DFT results

AlN, calcium replacing aluminum next to silicon replacing aluminum, charge +1, spin 1/2, about C1 symmetry, nucleus: Al with 4 N at 1.86 to 1.90 Å, 1.9 Å from the atom with the most spin, the lower in isotropic coupling's size of 2 such; DFT-HSE06; quadrupole coupling eQVzz/h of ²⁷Al 6.50 MHz; field-gradient asymmetry η 0.66; net spin on the atom (in its Voronoi cell) -0.004 electrons; net s spin on the atom (in its PAW sphere) -0.003 electrons; net p spin on the atom (in its PAW sphere) -0.006 electrons; net d spin on the atom (in its PAW sphere) 0.003 electrons
alpha-Al₂O₃, platinum interstitial, charge -1, spin 1/2, about C1 symmetry, nucleus: Al with 5 O at 1.84 to 1.94 Å, 2.29 Å from the atom with the most spin; DFT-HSE06 (remark: this charge is never the stable one); quadrupole coupling eQVzz/h of ²⁷Al -11.6 MHz; field-gradient asymmetry η 0.21; net spin on the atom (in its Voronoi cell) 0.071 electrons; net s spin on the atom (in its PAW sphere) 0.019 electrons; net p spin on the atom (in its PAW sphere) 0.020 electrons; net d spin on the atom (in its PAW sphere) 0.008 electrons